Calculated properties

PBEsol ΔSCF on r²SCAN+rVV10 geometries gives an O atom (bonded to C, and to Hf of the surface; O-C 1.27 Å, O-surface Hf 2.20 Å) of intact adsorbed CoCp(CO)2 on hydroxylated monoclinic HfO2(-111), with 2.3 terminal OH and 2.3 bridging OH per nm² (coverage 0.76 per nm²) (remark: not checked against measurements; a bond of the surface opens) a core-level O 1s binding-energy shift (relative to O bonded to C in gaseous CoCp(CO)2) of -2.54 eV.
HSE06 on r²SCAN geometries predicts that a Ga atom (bonded to 5 O at 1.85 to 2.23 Å) in InGaZnO₄ in a low-density amorphous state at 5.53 g/cm³ (melt-quench model no. 8, without defects) (remark: such values missed their lab check; a learned potential made the glass) has a quadrupole coupling C_Q of ⁷¹Ga of -15.4 MHz.